amorphous As2Se3, reaction Se-Se + H2O → Se-OH + H-Se of one molecule with one Se-Se bond, at one 2.36 Å bond picked for a low transition state, with the attacked Se bonded to 1 Se and 1 As, and the leaving Se to 1 Se and 1 As at an angle of 99° to the bond; PBE0-D3(BJ) on r2SCAN+rVV10 geometries (remark: a learned potential made the glass; a higher saddle may lie on the way); calculated transition-state band gap at Γ: 2.66 eV
the aqueous oxidation of the Ge-Ge bond of GeH2(OH)-GeH3 (a cluster model of germanium) by H2O2 with HCl, 3 further explicit waters, etchant at 1 mol/L, its parts already together, multistep oxidation; r2SCAN-D4/SMD//B3LYP-D4 (remark: this method missed its lab check; ωB97M-V's barriers for Ge and SiGe are far above those from measured etch rates); activation free energy at 25 °C (largest rise from the reactants or any earlier minimum, on or off the pathway): 68.1 kJ/mol; log10 of the per-bond transition state theory rate in s⁻¹ at 25 °C with 1 M preformed etchant complex: 0.9
ferroelectric orthorhombic (Pca2_1) ZrO2(001) sandwiched between short-circuited Si-terminated CoSi2(001) electrodes, tFE = 8 cation layers, CoSi2 (fluorite type) strained to match the FE, single domain, abrupt electrode/FE interfaces, P = 0 for cubic fluorite; r2SCAN+rVV10 (remark: not checked against measurements); out-of-plane electric field E_film (negative if opposed to the polarization P): 0.3 MV/cm
amorphous multicomponent oxide with In, Ga and Zn cations in a mole ratio of 1:4:1, O atom (bonded to 1 In, 1 Ga and 1 Zn; 3.51 Å from the defect) at an O vacancy holding one H (charge -1; as H on metal; the missing O was bonded to 1 In and 2 Ga; nearest metals In at 1.8 Å, Ga at 1.8 Å, Ga at 2.4 Å, Ga at 3.2 Å and Ga at 3.3 Å); LAK on r2SCAN geometries (remark: such values missed their lab check; a learned potential made the glass; metals trap two of the electrons, and in HSE06 such forms are almost never as stable as charge +1); ¹⁷O quadrupole coupling constant (C_Q): -3.62 MHz
IrSi in No. 62, Sn dissolved, chemical-potential range limited by precipitation of the pure elements or by vacancies forming spontaneously, without other compounds as competing phases; DFT-r2SCAN (remark: this method missed its lab check; this route is in doubt); activation energy for Si-vacancy-mediated diffusion at equilibrium under Ir-rich conditions, referenced to the most stable site: 3.15 eV; activation energy for Si-vacancy-mediated diffusion at equilibrium under Si-rich conditions, referenced to the most stable site: 5.23 eV
beta-Ga2O3 in No. 12, potassium-on-gallium substitution (KGa), Ga site in a shell of 4 O, mean radius 1.84 Å, charge states +2 and +1 with net moments of 4 μB and 3 μB respectively, the +1 state being metastable; DFT-HSE06 (remark: the same atoms are lower as another defect; the spin is unsure; the host also self-traps holes; such energies were too low in their lab check); vertical absorption energy for exciting a valence band electron to the defect at charge +2: 1.56 eV
LaF3(0001) facet, ligand transfer F* + AlCl(CH3)2 → Cl* + AlF(CH3)2, which hands Cl to a top La atom (originally bonded to 9 F; already with 2 Cl in place of as many F), surface unit cell of 1.33 nm²; HSE06-D3(BJ)//r2SCAN+rVV10 (remark: not checked against measurements); E_ads before reaction (negative = bound): -1.97 eV; E_rxn, isolated reactants to isolated products: -0.41 eV; reaction energy from the separated reactants to the adsorbed products, before desorption: -2.42 eV; desorption energy of the gaseous reaction product: 2.01 eV
amorphous gallium zinc oxide with an atomic Ga:Zn ratio of 5:1, Ga atom (bonded to 5 O; 4.00 Å from the defect) at an O vacancy (charge 0; the missing O was bonded to 3 Ga; nearest metals Ga at 1.5 Å, Ga at 1.6 Å, Ga at 2.1 Å, Ga at 3.6 Å and Ga at 3.7 Å); DFT-r2SCAN (remark: not checked against measurements; a learned potential made the glass; with the core hole its sign may differ); initial-state gallium 1s core-electron binding energy minus its mean value in the film without defects: -0.16 eV; initial-state Ga 1s core-level binding energy shift relative to the same atom in the defect-free structure: 0.23 eV
non-crystalline Si2N2O, reaction Si-O + CH3OH → Si-OCH3 + H-O of one molecule with one Si-O bond, for one representative 1.64 Å Si–O bond, attacked Si coordinated by 1 O and 3 N, leaving O by 2 Si, Si–O–Si angle 128°; r2SCAN on r2SCAN+rVV10 geometries (remark: not checked against measurements; a learned potential made the glass; other bonds change too); pre-reactive complex energy relative to the separated reactants (free molecule and empty glass): 0.95 eV
pristine Al(111), surface Al atom (bonded to 9 Al, and to N of the adsorbate; level with the adsorbate-free surface's top heavy atom; one of 3 alike) beside the adsorbed product of the step NH2* → NH* + H* (earlier: NH2 is adsorbed alone), areal coverage of 0.91 per square nanometer; r2SCAN on r2SCAN+rVV10 geometries (remark: the product may have lower forms); atoms-in-molecules (AIM) charge on Al in the ground state: 0.64 e; Q_Bader of Al (final state, incl. core-hole charge): -0.63 e
the aqueous cleavage of the Si-O bond of SiH3-OH by OH⁻, 3 further explicit waters, etchant at 1 mol/L, associative path; LC-ωPBE-D3(BJ)/SMD//B3LYP-D4 (remark: this method missed its lab check; the change with temperature is unreliable); base-10 logarithm of the per-bond Eyring rate in s⁻¹ at 80 °C and an etchant concentration of 1 mol L⁻¹: 4.8
GaN, tin-fluorine pair (SnGa–FN), lowest-energy configuration for each charge state; DD-r2SCAN (remark: the pair may not be bound; not checked against measurements); minimum eigenvalue of the elastic dipole tensor P(q = +3), electron chemical potential at the VBM (positive for a defect that expands the host): 9.2 eV; intermediate principal value of the force dipole tensor (elastic dipole, positive for dilation of the crystal) in the +3 charge state, EF at the valence band top: 23.4 eV; largest principal value of the elastic dipole tensor in charge state +3 with the Fermi level at the VBM (positive for lattice expansion): 23.4 eV
Pb2ZrTiO6 in No. 160, cobalt interstitial (Co_i); DD-RSH-CAM (remark: a lower state may be missing; a further charge may be stable; this method missed its lab check); lowest thermodynamically stable charge state: -1 e
amorphous indium gallium oxide with an atomic In:Ga ratio of 2:1, O atom (bonded to 2 In and 2 Ga; 3.30 Å from the defect) at interstitial H (charge +1; as a hydroxyl; nearest metals In at 2.3 Å, Ga at 2.4 Å, Ga at 2.7 Å, In at 3.0 Å and In at 3.2 Å); LAK on r2SCAN geometries (remark: such values missed their lab check; a learned potential made the glass; the sign means little, as η is near 1); ¹⁷O quadrupole coupling constant (C_Q): -1.98 MHz
W replacing Sc at the coincidence interface between Al3Sc(111) and Ru(0001), area per solute 0.87 nm², surface cell ratio 3:13, relative rotation 16.1°, residual Ru strain 2.7% / 2.7%; DFT-r2SCAN (remark: this method missed its lab check; an idealized interface, with no sites tried inside the Ru; the conductor would break within itself first); Rice-Wang change in work of separation per solute atom, solute on the Ru fracture surface (negative if embrittling): 3.08 eV; ΔW_sep (solute on the Ru fracture surface): 0.57 J/m²
(101) surface of α-cristobalite SiO2 with a single-silanol density of 4.9 nm⁻², N atom (in C2H7NOSb; bonded to 2 C and Sb; accepting an H bond from O) of the adsorbed product of the step O-Sb(NMe2)2* + H2O → O-Sb(NMe2)(OH)* + HNMe2 (earlier: Sb(NMe2)3 binds at O-H and loses NMe2 as HNMe2), areal coverage of 0.61 per square nanometer; r2SCAN+rVV10 (remark: the product may have lower forms); N-C bond length (min): 1.46 Å; longest N–C bond length: 1.47 Å; r(N-Sb): 2.04 Å; H···acceptor distance of the hydrogen bond accepted from O: 1.90 Å; z coordinate relative to the highest non-hydrogen atom of the slab without adsorbate: 2.0 Å
bare Ru(0001) surface, one impact of a neutral 15 eV Ar atom, normal impact, in-plane distance from the aim point 0.77 Å for outermost-layer Ru and 1.30 Å for Ru at depth 2.0 Å, sample at 0 K, depths referenced to the topmost host atom, negative outward; r2SCAN molecular dynamics (remark: one trajectory, not a mean); potential energy change ΔV at 204.4 fs along the trajectory: 3.26 eV
clean InP(110) slab, etch step *InCl + Cl2(g) → *InCl-Cl + Cl (on 1 P), where Cl is shared with In (Cl2 splitting its Cl-Cl bond; once the site has reacted with 1 Cl2), surface unit cell of 1.47 nm²; RPBE//r2SCAN+rVV10 (remark: not checked against measurements); E_ads before reaction (negative = bound): -0.04 eV; reaction energy from the separated reactants to the product: -1.61 eV
amorphous indium gallium oxide with an atomic In:Ga ratio of 1:5, O atom (bonded to 2 In and 2 Ga at 1.88 to 2.32 Å), melt-quench model no. 8, without defects; DFT-r2SCAN (remark: such values missed their lab check; a learned potential made the glass); ¹⁷O quadrupole coupling constant (C_Q): 1.86 MHz; quadrupolar asymmetry parameter ηQ: 0.79
Nb_5 supported on β-Si3N4 (10-10) with 4.5 NH2 per nm² and 4.5 NH per nm², best structure from the search, no reaction with the substrate; r2SCAN+rVV10 (remark: this method missed its lab check; may include a change of the surface itself; rests on an intact structure that is metastable against reacting with the surface); energy cost of splitting off one atom as an isolated adatom: 3.76 eV
InGaZnO4 in No. 10, vacancy-gallium pair (VZn–GaZn), ordered cation arrangement, net magnetization 1 μB (q = 0), 0 μB (q = -1); DFT-r2SCAN (remark: one charge is never the lowest (negative U); this method missed its lab check); acceptor ionization energy (0/1-): 0.12 eV; (0/1-) charge transition level below the CBM: 1.67 eV
4H-SiC(0001) that is otherwise covered with H, reaction H(g) + Cl* → HCl(g) (abstraction by a radical) at a surface Si atom, neighbouring Si capped by H, 0.98 nm² simulation cell; RPBE//r2SCAN+rVV10 (remark: not checked against measurements); E_ads before reaction (negative = bound): 0.03 eV; energy of reaction between isolated reactants and isolated products: -0.22 eV; reaction energy from separated reactants to adsorbed products, before desorption: -0.17 eV; energy cost of desorbing the gaseous product from the surface: -0.05 eV
monoclinic HfO2 in P21/c, Ca on Hf's site next to S on O's site, charge +2, on the O site with 3 Hf at 2.04 to 2.14 Å; DFT-r2SCAN (remark: such values missed their lab check); defect-induced change in the 1s binding energy of one oxygen atom 4.7 Å from the center of the defect (initial-state model, relative to the perfect crystal): 0.70 eV; defect-induced change in the 1s binding energy of one oxygen atom 5.8 Å from the center of the defect (initial-state model, relative to the perfect crystal): 0.85 eV
C in Fd-3m, N on C's site next to a vacancy of C, charge 0, spin 1/2, about Cs symmetry, nucleus: C with 4 C at 1.54 to 1.57 Å, 4.4 Å from the atom with the most spin, mean of 2 alike; DD-PBE0 on HSE06 geometries (remark: may be spin-contaminated); isotropic HFCC for ¹³C: -23.2 MHz; dipolar ¹³C hyperfine coupling constant T (A∥ = a_iso + 2T): -3.65 MHz; net unpaired spin inside the atomic Voronoi polyhedron: -0.029 electrons
TiAl in P4/mmm, free-standing 2.31 nm thick (111) film, indices of the four-atom cell, 10 atomic layers; PBEsol on rescaled r2SCAN geometries (remark: a lower magnetic state may have been missed; functionals differ widely on its moments); largest atomic moment, m_max: 0.51 μB; minimum local magnetic moment (negative if antiparallel to the largest): -0.02 μB; sum of local magnetic moments per 20-atom cell: 1.14 μB
amorphous In-Ga-Zn oxide (In:Ga:Zn = 2:3:1), O atom (bonded to 1 In, 1 Ga and 1 Zn; 3.74 Å from the defect) at interstitial H (charge +1; as a hydroxyl; nearest metals Zn at 2.3 Å, Zn at 2.4 Å, Ga at 2.4 Å, Ga at 2.5 Å and In at 3.0 Å); DFT-r2SCAN (remark: not checked against measurements; a learned potential made the glass; without the cell's charged background, about 0.2 eV higher per unit of positive charge; with the core hole its sign may differ); initial-state oxygen 1s core-electron binding energy minus its mean value in the film without defects: 0.09 eV; initial-state O 1s core-level binding energy shift relative to the same atom in the defect-free structure: 0.15 eV
gas-phase abstraction Ru(MeCp)2 + H → Ru(cyclo[C(CH2)CHCHCHCH])(MeCp) + H2; transition-state theory with Eckart tunneling on PW6B95-D3(BJ)//ωB97X-D3(BJ) (remark: not checked against measurements); decadic logarithm of the reaction rate constant in cm³ per molecule per second at 100 °C in the high-pressure limit: -13.1; decadic logarithm of the reaction rate constant in cm³ per molecule per second at 200 °C in the high-pressure limit: -12.5; decadic logarithm of the reaction rate constant in cm³ per molecule per second at 300 °C in the high-pressure limit: -12.1; decadic logarithm of the reaction rate constant in cm³ per molecule per second at 400 °C in the high-pressure limit: -11.7
amorphous gallium zinc oxide with an atomic Ga:Zn ratio of 1:1, Zn atom (bonded to 4 O at 1.90 to 2.21 Å), melt-quench model no. 5, without defects; HSE06 on r2SCAN geometries (remark: such values missed their lab check; a learned potential made the glass); nuclear quadrupole coupling constant C_Q of ⁶⁷Zn: -23.5 MHz
rhombohedral LaAlO3 in No. 167, niobium-on-aluminum substitution (NbAl); G0W0@r2SCAN + r2SCAN relaxation energies (remark: less sure for a partly filled d or f shell; r2SCAN misplaces the host's 4f levels; the host's gap may be too narrow; not converged with the cell's size; not checked against measurements); (2+/1+) charge transition level above the VBM: 4.17 eV
amorphous multicomponent oxide with In, Ga and Zn cations in a mole ratio of 1:1:4, Zn atom (neighbours O at 1.88, 1.92 and 2.03 Å; nearest metal Zn at 2.64 Å; 1.77 Å from the defect) at an O vacancy with one H 2.3 Å away (charge 0; as H on metal; the missing O was bonded to 1 In and 3 Zn; the metals nearest to the vacant site are Zn at 1.7 Å, Zn at 1.8 Å, Zn at 1.8 Å, In at 2.3 Å and Ga at 3.6 Å); DFT-r2SCAN (remark: a learned potential made the glass; it may ionize in a larger cell; this form is never the stable one in HSE06); local s spin magnetization inside the PAW sphere: 0.028 electrons; p component of the local spin magnetization in the PAW sphere: 0.045 electrons; nd↑ − nd↓ in the atom's PAW sphere: 0.016 electrons
clean GaN(0001) 2x2, Ga adatom model, neutral Y atom on Ga's site, surface cell area 1.05 nm²; rev-vdW-DF2//r2SCAN+rVV10 (remark: r2SCAN+rVV10 missed its lab check; includes a rearrangement of the surface); segregation energy E(adatom-bearing top-layer site) − E(atomic layer 5): -0.29 eV; ΔE_seg, 5th atomic layer → threefold outermost-layer site (< 0 if favourable): -1.67 eV; total-energy difference E3 − E5 for segregation from the fifth to the third atomic layer: -0.09 eV
B3 AlP, manganese interstitial (Mn_i), chemical potentials referenced to the elemental phases; DFT-HSE06 (remark: a lower state may be missing; a hybrid suits this metal reservoir poorly; not checked against measurements); formation energy with the Fermi level at midgap: 0.68 eV; favored charge state for the Fermi level at the gap center: 2 e; charge-state +2 formation energy (EF at the VB maximum): -1.60 eV; charge-state +1 formation energy (EF at the VB maximum): -0.09 eV; charge-state 0 formation energy (EF at the VB maximum): 2.03 eV